## heavily selenium-doped AlP (F-43m, 1.5×10²¹ dopant atoms/cm³ on 6.25% of the phosphorus sites), periodic neutral impurities, r2SCAN lattice of the undoped host, spin-orbit coupling neglected
HSE06 on r2SCAN geometries results
remark: not checked against measurements
Fermi level above the conduction band edge (undoped host with as many electrons in rigid bands): 0.534 eV
density of states at the Fermi level (undoped host with as many electrons in rigid bands): 5.2e+21 per eV per cm³

## Ga1 In1 O4 Zn1 (P2/m), Ga–W complex (Ga_Zn–W_In), ordered cation arrangement, at the In site with 6 O nearest neighbours, mean distance 2.19 Å, net magnetization 1 μB in charge state +3 and 2 μB in charge state +2
DFT-r2SCAN results
remark: the pair isn't bound at some charges; such values missed their lab check
relaxation energy (charge +3, from the geometry of charge +2): 0.85 eV
Huang Rhys factor (charge +3, from the geometry of charge +2): 19
effective phonon energy (charge +3, along the +3/+2 configuration coordinate): 39 meV
effective phonon energy (charge +2, along the +3/+2 configuration coordinate): 37 meV
emission width at 0 K (hole capture at charge +2): 0.47 eV

## gas-phase dissociative ionization e⁻ + AsCl2(NHtBu) → AsCl2 + NHtBu⁺ (rearranged) + 2 e⁻
CCSD(T)//ωB97X-D3(BJ) results
remark: not checked against measurements
thermochemical threshold energy at 0 K: 7.91 eV

## SiCl4 adsorbed on Si-terminated Mo3Si(110) precovered with 8.9 O per nm², supercell area of 1.35 nm²
rev-vdW-DF2 results
remark: this method missed its lab check on clean surfaces; the layer has a lower arrangement that the search missed
adsorption energy (negative if bound): -0.46 eV
change in adsorption energy from the clean surface (positive if weaker): -0.03 eV

## initially bare ZrN(100) after substitution of 1.2 N per nm², each by 3 Cl, reaction N(surface) + 3/2 Cl2(g) → 3 Cl(surface) + 1/2 N2(g), 0.84 nm² supercell
rev-vdW-DF2//r2SCAN+rVV10 results
remark: not checked against measurements
mean reaction energy (from zero up to this coverage): -6.01 eV

## SiH(CH3)3 on the Ru(0001) surface at a hexafluoroacetylacetonate precoverage of 1.3 nm⁻², 1.59 nm² cell, hfac: hexafluoroacetylacetonate
rev-vdW-DF2 results
remark: an adsorbed state may be short-lived; it may split as it lands
net Bader charge on the adsorbate: 0.21 e
work function change on adsorption: -0.49 eV
highest harmonic wavenumber of the adsorbate: 3067 cm-1

## added oxygen atom in amorphous Ru80P20, not ZPE-corrected, mean across cells
PBEsol on rescaled r2SCAN geometries results
remark: not checked against measurements; a most stable site has a host atom moved to another place, and a lower one may have been missed; a learned potential made the glass
solution energy at the most stable site (per atom, from triplet O2 gas): -0.72 eV

## gaseous SiMe2(hfac), name: (hexafluoroacetylacetonato)dimethylsilicon
ωB97M-V//ωB97X-D3(BJ) results
remark: not checked against measurements
adiabatic electron affinity: 1.69 eV

## Si2 Ti1 (Cmcm), Cr in an interstitial position (Cr_i)
RPBE on r2SCAN geometries results
remark: not checked against measurements
solution energy (against bulk Cr): 1.71 eV

## monoclinic ZrO2 (P2_1/c), N–Ti complex (N_O–Ti_Zr), charge 0, spin 1/2, on the O site with 3 Zr at a mean 2.09 Å, about C1 symmetry, nucleus: Ti with 6 O at 1.86 to 2.35 Å and 1 N at 1.96 Å, part of the defect, 1.96 Å from the atom with the most spin
PBEsol on HSE06 geometries results
remark: transition-metal guests' couplings missed their lab check; this charge is never the stable one; the orbital term is left out, and may be large
axial ⁴⁷Ti hyperfine coupling b (A∥ = a + 2b): -0.36 MHz

## α-cristobalite SiO2(101) surface with 4.9 single silanol groups per nm², band of the O-H stretch of hydrogen-bonded OH bonded to Al and Si (one mode per cell) at the reacting site after the step O-SiMe3* + AlCl3 → O-AlCl2* + SiMe3Cl (earlier: SiMe3(NMe2) binds at O-H and loses NMe2 as HNMe2), 1.6 nm² surface cell
r2SCAN+rVV10 results
remark: such values missed their lab check in r2SCAN+rVV10; the product may have lower forms
harmonic wavenumber: 3352 cm-1
harmonic wavenumber with D in place of H: 2441 cm-1

## zinc-blende GaAs, O–Si complex (O_As–Si_Ga), charge -1, spin 1/2, about Cs symmetry, nucleus: As with 4 Ga at 2.43 to 2.53 Å, 2.53 Å from the atom with the most spin, mean of 2 alike
PBEsol on HSE06 geometries results
remark: this charge is never the stable one; not a gapped ground state in this method
quadrupole coupling eQVzz/h of ⁷⁵As: -32.6 MHz
net spin on the atom (in its Voronoi cell): 0.030 electrons

## amorphous InGaZnO_x (In/Ga/Zn molar ratio 2/1/2), In atom (neighbours O at 2.05, 2.17, 2.17 and 2.28 Å; H at 1.77 Å; nearest metal Zn at 2.99 Å; 1.77 Å from the defect) at an O vacancy with one H 2.2 Å away (charge -1; as H on metal; the missing O was bonded to 3 In and 1 Ga; the metals nearest to the vacant site are Ga at 1.6 Å, In at 2.2 Å, In at 2.5 Å, In at 2.5 Å and Ga at 3.4 Å)
LAK on r2SCAN geometries results
remark: such values missed their lab check, which had only other elements; a learned potential made the glass; it may ionize in a larger cell; metals trap two of the electrons, and in HSE06 such forms are almost never as stable as charge +1; the sign means little, as η is near 1
quadrupole coupling C_Q of ¹¹⁵In: -194 MHz
field-gradient asymmetry η: 0.97

## wurtzite GaN (P6_3mc), Mn–vacancy complex (Mn_Ga–V_N), ground-state structure at each charge state q
DFT-HSE06 results
remark: not checked against measurements
relaxation volume (charge 0): -0.2 Å³
slope of the formation energy with tensile biaxial strain in the (001) plane (charge 0): 6 meV/%
slope of the formation energy with tensile strain under uniaxial stress along [100] (charge 0): 2 meV/%

## W(110), with half a layer of O in threefold hollows (2×1), Hf atom (in Cl3Hf; bonded to 3 Cl, and to 2 O and W of the surface) of the adsorbed product of the step HfCl4 → HfCl3* + Cl*, coverage 0.88 per nm²
RPBE ΔSCF on r2SCAN+rVV10 geometries results
remark: not checked against measurements; the product may have lower forms; less sure for a transition metal in a compound
core-level Hf 4f7/2 binding-energy shift (relative to Hf bonded to 4 Cl in gaseous HfCl4, after adding the adsorbate-free surface's work function): -2.84 eV

## amorphous InGaZnO_x (In/Ga/Zn molar ratio 10/1/1), In atom (bonded to 5 O; 2.76 Å from the defect) at interstitial H (charge -1; as H on metal; nearest metals In at 1.8 Å, In at 2.8 Å, Zn at 2.9 Å, Ga at 3.2 Å and In at 3.2 Å)
DFT-r2SCAN results
remark: such values missed their lab check, which had only other elements; a learned potential made the glass; usually not the lowest form at this charge; includes a lasting rearrangement of the glass
quadrupole coupling C_Q of ¹¹⁵In: 246 MHz
field-gradient asymmetry η: 0.81

## RuO2/o-Hf0.5Zr0.5O2/RuO2 stack in short circuit ((001)-oriented Pca2_1 film, O-terminated (100) electrodes), 8 cation planes thick, ordered alloy, rutile RuO2 strained to fit the film, abrupt single-domain model, polarization counted from cubic fluorite, with 1/2 O removed and 1/2 N added for each outermost cation at its top interface, polarized away from the top interface
r2SCAN+rVV10 results
remark: not checked against measurements; an electrode reconstructed
out-of-plane polarization in the film's middle as a share of the bulk's: 80 %

## an O vacancy with added H near the interface of SiO2 on relaxed Si0.5Ge0.5(001), 0.0 Å into the amorphous SiO2 from interface 1
DFT-HSE06 results
remark: one site in one model; not checked against measurements
binding energy (positive if bound) relative to a free H atom (charge 0 before and after): 1.01 eV
binding energy (positive if bound) relative to a free H atom (charge -1 before and after): 4.22 eV
binding energy (positive if bound) relative to a free H atom (Fermi level at the VBM of Si0.5Ge0.5): 1.60 eV
binding energy (positive if bound) relative to a free H atom (Fermi level at mid-gap of Si0.5Ge0.5): 1.31 eV
binding energy (positive if bound) relative to a free H atom (Fermi level at the CBM of Si0.5Ge0.5): 1.77 eV

## bixbyite-phase Y2O3(111) after hydroxylation, with 3.1 OH/nm² in bridging positions, Zn atom (in C2H5Zn; bonded to C, and to 2 O of the surface) of the adsorbed product of the step O-H* + ZnEt2 → O-ZnEt* + C2H6, surface coverage 0.52 nm⁻²
r2SCAN on r2SCAN+rVV10 geometries results
remark: the product may have lower forms
Bader charge of Zn (ground state): 0.94 e
Bader charge of Zn (with the core hole, counting its charge): 1.48 e
adsorbate's gain of Bader electrons with the core hole (which overstates the charge transfer): 0.29

## bare Mo(110), band of the C-C stretch of CH bonded to two C and Mo (mixed with the bend of CH bonded to two C and two Mo; C-C stretch of CH bonded to two C and two Mo; the 2nd highest in wavenumber of 3 such; one mode per cell) at the reacting site after the step C5H5* → C5H4* + H* (earlier: Cp is adsorbed alone), 1.1 nm² cell
rev-vdW-DF2 results
remark: not checked against measurements; the product may have lower forms
infrared intensity (per cell, field normal to the surface): 0.0 km/mol

## a Si dangling bond (backed by three O) near the interface of SiO2 on Si(001), 3.1 Å into the amorphous SiO2 from interface 1, total charge 0, reaction: Si• + HF → Si-F + H
HISS results
remark: one path at one site in one model; not checked against measurements
forward barrier: 1.03 eV

## Si on Ga's site with added H near the interface of Al2SiO5 on GaN(0001), 3.5 Å deep in GaN, interface 1, Ga-face (0001) GaN/Al2SiO5
DFT-HSE06 results
remark: one site in one model; a metastable level; the passivant doesn't stay bonded at the defect; this method missed its lab check
transition level above valence band of GaN (+1/0): 1.31 eV

## pristine cobalt (0001) substrate, Si atom (in ClHSi; bonded to H and Cl, and to 3 Co of the surface) of reacted SiH3Cl (split into ClH2Si (on Co) and H (on Co)), surface coverage 1.19 nm⁻²
RPBE ΔSCF on r2SCAN+rVV10 geometries results
remark: not checked against measurements; other products may be lower
core-level Si 2p3/2 binding-energy shift (relative to Si bonded to 3 H and Cl in gaseous SiH3Cl, after adding the adsorbate-free surface's work function): -2.87 eV

## Ga1 P1 (F-43m), magnesium on the gallium sublattice at the Ga-core 30° Shockley partial dislocation, Burgers vector 1/6⟨112⟩, line along ⟨110⟩, glide plane (111), core structure: glide set, with its core atoms paired along the line, one defect per 15.4 Å of line
HSE06 on r2SCAN geometries results
remark: not checked against measurements
most stable charge state (at the core, Fermi level at mid-gap): -1 e
most stable charge state (in the bulk, Fermi level at mid-gap): -1 e

## intermediate of the gas-phase ligand exchange Rh(MeCp)(chd) + AlCl3 → Rh(chd)Cl + Al(MeCp)Cl2, singlet, with both the old and the new bonds; chd: 1,3-cyclohexadiene
r2SCAN-D4//ωB97X-D3(BJ) results
remark: not checked against measurements
enthalpy at 298 K relative to the separated reactants: -43.8 kJ/mol

## formation of SiI3* and iPr-amd* from SiI3N(C(CH3)(NCH(CH3)2))(CH(CH3)2)* on the CoSi2(110) surface terminated by Co and Si atoms, iPr-amd: N,N'-diisopropylacetamidinate
r2SCAN+rVV10//rev-vdW-DF2 results
remark: the same calculation in rev-vdW-DF2 missed its lab check
energy of the transition state relative to the gas-phase reactant: 0.34 eV

## the transition state in the aqueous cleavage of the Cd-Se bond of Cd(OH)(H2O)2-SeH (a cluster model of CdSe) by acid hydrolysis with H3O⁺, 3 further explicit waters, etchant at 1 mol/L, hydrolysis; at this point: 2 Cd-O bonds form and Cd-Se breaks
B3LYP-D4/C-PCM results
remark: a structure keeps a stray imaginary mode
Cd-Se distance (bond to the leaving group): 3.395 Å
magnitude of the imaginary frequency: 63 cm-1

## the aqueous cleavage of the Si-H bond of Si(OSiH3)(SiH3)2-H (a cluster model of silicon's native oxide) by HF2⁻ with NH4⁺, 3 further explicit waters, etchant at 1 mol/L, its parts already together, associative path
LC-ωPBE-D3(BJ)/SMD//B3LYP-D4 results
remark: this method missed its lab check
Gibbs energy of the reactant complex relative to the separated reactants (25 °C): 28.1 kJ/mol
Gibbs energy of the first transition state relative to the separated reactants (Si-F forms and 2 H transfers, 25 °C): 42.8 kJ/mol
Gibbs energy of the intermediate relative to the separated reactants (adduct, 25 °C): 39.2 kJ/mol
Gibbs energy of the second transition state relative to the separated reactants (Si-H breaks and H transfer, 25 °C): 67.8 kJ/mol
Gibbs energy of the product complex relative to the separated reactants (25 °C): -62.5 kJ/mol

## CC(O)CCO/Ir(100)
r2SCAN+rVV10//rev-vdW-DF2 results
remark: the same calculation in rev-vdW-DF2 missed its lab check
formation energy (against CH4(g), H2O(g) and H2(g)): 6.36 eV

## amorphous In-Ga-Zn oxide (In:Ga:Zn = 5:1:6), In atom (neighbours O at 2.08, 2.12, 2.13, 2.15 and 2.17 Å; nearest metal Zn at 3.02 Å; 4.37 Å from the defect) at an O vacancy with one H 2.4 Å away (charge 0; as H on metal; the missing O was bonded to 2 In and 2 Zn; the metals nearest to the vacant site are In at 1.8 Å, In at 2.0 Å, In at 2.5 Å, Zn at 2.5 Å and Zn at 2.8 Å)
LAK on r2SCAN geometries results
remark: a learned potential made the glass; it may ionize in a larger cell; this form is never the stable one in HSE06
net s spin on the atom (in its PAW sphere): 0.002 electrons
net p spin on the atom (in its PAW sphere): 0.002 electrons
net d spin on the atom (in its PAW sphere): 0.001 electrons

## antimony in place of silicon close to where SiO2 meets the polar surfaces of the 4H polytype of SiC, 1.3 Å into the 4H-SiC from interface 2, the C face, (000-1), of 4H-SiC against SiO2, at a site bonded to 4 C, Fermi level at the VBM of 4H-SiC, against rhombohedral Sb and Si
HISS results
remark: one site in one model; includes a wider rearrangement of the stack; not converged with the cell's size; not checked against measurements
formation energy (charge -1): 7.02 eV

## Li/Ta co-doped zinc-blende GaN (4.17% Li and 4.17% Ta, as fractions of cation sites), fully relaxed Ga44Li2Ta2N48 supercell, one special quasi-random structure
HSE06 on r2SCAN+rVV10 geometries results
remark: not checked against measurements
energy relative to the wurtzite phase: 51.9 meV per formula unit